{"compound": "H-terminated Ge(111) (one H per surface Ge atom)", "system": "etch step (*Ge)SiH(OH)2 + HCl(g) → *GeH + SiHCl(OH)2(g) (HCl breaking the last Si-Ge back bond), 1.25 nm² cell", "method": "HSE06-D3(BJ)//r2SCAN+rVV10 with a CCSD(T) cluster correction", "remark": "not checked against measurements", "adsorption energy ΔE_ads of the unreacted species (more negative = more strongly bound) [eV]": -0.30, "ΣE(isolated products) − ΣE(isolated reactants) [eV]": -0.63, "reaction energy before product desorption (relative to isolated reactants) [eV]": -0.91, "E_des of the gaseous product [eV]": 0.28}
{"compound": "gas-phase ligand-exchange reaction MoOF4 + BCl3 → MoOClF3 + BCl2F", "method": "ωB97M-V//ωB97X-D3(BJ)", "remark": "not checked against measurements", "enthalpy of reaction at 298 K [kJ/mol]": -39.5, "ΔG of reaction at 100 °C and 1 bar [kJ/mol]": -47.0, "ΔG of reaction at 200 °C and 1 bar [kJ/mol]": -48.9, "ΔG of reaction at 300 °C and 1 bar [kJ/mol]": -50.8, "ΔG of reaction at 400 °C and 1 bar [kJ/mol]": -52.6}
{"compound": "Zn_Si defect near the interface between amorphous SiO2 and the amorphous InGaZnO4 beneath it", "system": "5.3 Å into the amorphous SiO2 from interface 1, at a site bonded to 4 O", "method": "HISS", "remark": "one site in one model; involves a charge at which the stack's own anions bond to each other; the same calculation in HSE06 missed its lab check", "Fermi level above the amorphous InGaZnO4 VBM at which charge states 0 and -2 have equal formation energy [eV]": 3.08}
{"compound": "Y-segregated Mo(001)/TiN(001) coincidence interface", "system": "one solute atom per 0.79 nm², matched at 8:9 surface cells, rotated by 45°, TiN strained by -0.7% and -0.7%", "method": "PBEsol", "remark": "the same calculation in r2SCAN missed its lab check; an idealized interface, with no sites tried inside the TiN", "Rice-Wang change in cleavage work per impurity atom (negative when embrittling), impurity left on the Mo side of the cleaved interface [eV]": -1.10}
{"compound": "near-interfacial Ge DB with three back bonds to Si in a stack of SiO2 on strain-relaxed (001) Si0.75Ge0.25", "system": "0.5 Å into the Si0.75Ge0.25 from interface 2, total charge 0, reaction: Ge• + H2O → Ge-OH + H", "method": "LC-ωPBE", "remark": "one path at one site in one model; the released atom ends up bonded, not free; the products have a lower arrangement; not checked against measurements", "formation energy of the final state from the neutral dangling bond and gas-phase H2O [eV]": 1.32}
{"compound": "amorphous phase of InGaZnO4 (3 K/ps quench)", "system": "O atom (neighbours Ga at 1.81 Å (which has 4 O), Zn at 1.94 Å (5 O), Zn at 1.99 Å (3 O); 2.85 Å from the defect) at an O vacancy (charge 0; the missing O was bonded to 1 In, 1 Ga and 1 Zn; nearest metals In at 1.7 Å, Zn at 2.0 Å, Ga at 2.1 Å, Zn at 2.8 Å and Ga at 3.1 Å), 1 eV broadening, energy scale calibrated to ZnO's measured peak", "method": "r2SCAN with a full core hole", "remark": "not checked against measurements; a learned potential made the glass; it may ionize in a larger cell", "σ_peak (O K-edge absorption, 1st of 3 peaks) [Mb]": 1.14, "O K-edge absorption cross section at the 2nd of 3 peaks [Mb]": 0.59, "σ_abs at the 3rd of 3 O K-edge peaks [Mb]": 0.47}
{"compound": "NiAl", "space_group": "Pm-3m", "system": "added Al atom, having taken the site of one Ni, which it pushed off", "method": "r2SCAN", "remark": "a host atom left its site as it relaxed; may depend on the cell's size", "relaxation volume in a 216-site supercell [Å3]": 26.4, "shortest defect–Ni distance [Å]": 2.25, "Bader charge of the Al defect atom [e]": 0.93}
{"compound": "amorphous-phase In2O3", "system": "In atom (with a share of the trapped electrons; neighbours O at 2.21, 2.22, 2.24, 2.29 and 2.49 Å; nearest metal In at 2.99 Å; 1.98 Å from the defect) at an O vacancy with one H 2.5 Å away (charge -1; as H on metal; the missing O was bonded to 3 In; the metals nearest to the vacant site are In at 1.7 Å, In at 2.0 Å, In at 2.5 Å, In at 3.3 Å and In at 4.0 Å)", "method": "r2SCAN", "remark": "not checked against measurements; a learned potential made the glass; it may ionize in a larger cell; metals trap two of the electrons, and in HSE06 such forms are almost never as stable as charge +1; without the cell's charged background, about 0.2 eV higher per unit of positive charge; with the core hole its sign may differ", "In 1s binding energy shift in the initial-state approximation, relative to the In mean in the pristine film [eV]": 0.42, "In 1s binding energy shift in the initial-state approximation, relative to the same atom without the defect [eV]": 0.40}